Calculated properties

crystal & symmetry & case & functional & result & measured \\
\hline
IrCo6Pt & P-6m2 & - & DFT-PBEsol & isotropic shear modulus μ (Hill approximation) 114.0 GPa; Young's modulus (Voigt–Reuss–Hill average) 295.4 GPa; single-crystal elastic constant C11 385.1 GPa; single-crystal elastic constant C12 183.5 GPa; single-crystal elastic constant C13 143.8 GPa; single-crystal elastic constant C33 464.5 GPa & - \\
AgGaSe2 & P-4m2 & - & PET-OMat-S (machine-learned potential) & isotropic shear modulus μ (Hill approximation) 17.97 GPa; Young's modulus (Voigt–Reuss–Hill average) 48.13 GPa; single-crystal elastic constant C11 76.94 GPa; single-crystal elastic constant C12 26.36 GPa; single-crystal elastic constant C13 42.45 GPa; single-crystal elastic constant C33 73.94 GPa & - \\
Sc4ZrN5 & I4/m & constrained to the Y4ZrN5 lattice & PET-OMAD-S (machine-learned potential) & isotropic shear modulus μ (Hill approximation) 95.25 GPa; Young's modulus (Voigt–Reuss–Hill average) 220.3 GPa; single-crystal elastic constant C11 204.2 GPa; single-crystal elastic constant C12 38.80 GPa; single-crystal elastic constant C13 73.53 GPa; single-crystal elastic constant C33 182.0 GPa & - \\
LaPtO4 & P-1 & - & PET-OMat-S (machine-learned potential) & isotropic shear modulus μ (Hill approximation) 28.03 GPa; Young's modulus (Voigt–Reuss–Hill average) 75.11 GPa; Poisson's ratio (Voigt–Reuss–Hill average) 0.340; longitudinal sound speed in the polycrystalline material 3.933 km s⁻¹; transverse wave speed cT in a polycrystalline solid 1.937 km s⁻¹; θD^el 264.1 K & - \\
B11 TiAg & P4/nmm & - & EAM (force field) & isotropic shear modulus μ (Hill approximation) 29.57 GPa; Young's modulus (Voigt–Reuss–Hill average) 80.32 GPa; single-crystal elastic constant C11 148.7 GPa; single-crystal elastic constant C12 49.44 GPa; single-crystal elastic constant C13 84.29 GPa; single-crystal elastic constant C33 114.3 GPa & - \\
wurtzite CdO & P63mc & started as Cmc21 & DFT (r2SCAN) & isotropic shear modulus μ (Hill approximation) 15.50 GPa; Young's modulus (Voigt–Reuss–Hill average) 44.23 GPa; single-crystal elastic constant C11 141.4 GPa; single-crystal elastic constant C12 109.6 GPa; single-crystal elastic constant C13 93.60 GPa & - \\
Ti4FeRh & P4/mmm & - & SevenNet-0 (machine-learned potential) & isotropic shear modulus μ (Hill approximation) 33.11 GPa; Young's modulus (Voigt–Reuss–Hill average) 93.00 GPa; single-crystal elastic constant C11 214.6 GPa; single-crystal elastic constant C12 144.2 GPa; single-crystal elastic constant C13 141.5 GPa; single-crystal elastic constant C33 184.3 GPa & - \\
RbPbBi & P63mc & on the lattice of RbSnBi & N12 & isotropic shear modulus μ (Hill approximation) 9.87 GPa; Young's modulus (Voigt–Reuss–Hill average) 25.36 GPa; single-crystal elastic constant C11 35.20 GPa; single-crystal elastic constant C12 16.65 GPa; single-crystal elastic constant C13 12.35 GPa; single-crystal elastic constant C33 26.13 GPa & - \\
Lu3As2Se & P-3m1 & - & SevenNet-l3i5 (machine-learned potential) & isotropic shear modulus μ (Hill approximation) 40.84 GPa; Young's modulus (Voigt–Reuss–Hill average) 104.1 GPa; single-crystal elastic constant C11 131.2 GPa; single-crystal elastic constant C12 47.66 GPa; single-crystal elastic constant C13 56.40 GPa; single-crystal elastic constant C33 110.7 GPa & - \\
Cu2HgIn2Se5 & Cm & - & DFT-PBEsol & isotropic shear modulus μ (Hill approximation) 20.44 GPa; Young's modulus (Voigt–Reuss–Hill average) 55.07 GPa; Poisson's ratio (Voigt–Reuss–Hill average) 0.347; longitudinal sound speed in the polycrystalline material 3.716 km s⁻¹; transverse wave speed cT in a polycrystalline solid 1.796 km s⁻¹; θD^el 205.7 K & - \\
periclase (MgO) & - & - & DFT (LDA) & isotropic shear modulus μ (Hill approximation) 137.2 GPa; Young's modulus (Voigt–Reuss–Hill average) 320.6 GPa; single-crystal elastic constant C11 318.4 GPa; single-crystal elastic constant C12 82.37 GPa; single-crystal elastic constant C44 151.7 GPa & shear modulus = 129.4 GPa (periclase), Young's modulus = 310 GPa (ceramic, typical value), C11 = 286 GPa (single crystal, 298 K, adiabatic), C12 = 91 GPa (rock-salt), C44 = 155 GPa (periclase, single crystal, 298 K, adiabatic) \\
NbRh3B & Pm-3m & - & PET-MAD-S 1.6 (machine-learned potential) & isotropic shear modulus μ (Hill approximation) 95.53 GPa; Young's modulus (Voigt–Reuss–Hill average) 251.5 GPa; single-crystal elastic constant C11 437.7 GPa; single-crystal elastic constant C12 123.5 GPa; single-crystal elastic constant C44 67.67 GPa; Poisson's ratio (Voigt–Reuss–Hill average) 0.316 & - \\